Simulation summary

Within r2SCAN+D3(BJ), HgK6Te4 (P63mc) is found to have an electron band mass of 0.32 m_0.